Q: What does ωB97M-V//ωB97X-D3(BJ) give for the gas-phase dissociation Cu(OH)(iPr-amd)⁺ → Cu(iPr-amd)⁺ + OH (iPr-amd: N,N'-diisopropylacetamidinato) (remark: not checked against measurements)?
A: The 0 K dissociation energy is 2.55 eV.

Q: What does r2SCAN+rVV10 give for a gain peak (mostly the antisymmetric stretch of H bonded to B and Ge) in the infrared difference spectrum (after less before, reacting groups only, field normal to the surface, 20 cm-1 line width) of the step B2H6(g) → BH3* + BH3(g) (at the two atoms of one dimer (bare Ge and bare Ge)) on Ge(001)-2×1 with adsorbed H on all spectator sites (simulation cell of 2.6 nm²) (remark: the product may have lower forms)?
A: The harmonic vibrational frequency is 1377 1/cm.

Q: What does harmonic transition-state theory on r2SCAN+rVV10//rev-vdW-DF2 give for the surface reaction HCOOH* → CHOH* + O* on the (111) face of rhodium at an initial methylcyclopentadienyl (MeCp) coverage of 1.9 nm⁻² (A = 1.57 nm²) (remark: the same calculation in rev-vdW-DF2 missed its lab check on clean surfaces' barriers; the slab's lower magnetic state isn't used)?
A: The log10(k$_{1}$/s⁻¹), forward step, T = 200 °C is 2.4, the log10(k$_{1}$/s⁻¹), forward step, T = 300 °C is 4.1, the log10(k$_{1}$/s⁻¹), forward step, T = 400 °C is 5.3, the log10 of the reverse rate constant in s⁻¹ at 300 °C, per site at unit coverages is 5.0 and the log10 γ (reaction probability per gas-phase collision with the surface, no blocking by the layer, 300 °C) is -5.6.

Q: What does DFT-PBEsol give for the band of the antisymmetric B-H stretch of BH2 bonded to two Ge (one mode per cell) at the reacting site after the step B2H6(g) → BH3* + BH3(g) (at two bonded surface atoms (bare Ge and bare Ge)) on Si(110) slab with H atoms on the remaining surface sites (simulation cell of 1.3 nm²) (remark: not checked against measurements; the product may have lower forms; rough, from few k-points)?
A: The in-plane IR intensity per cell (x + y) is 36 km/mol.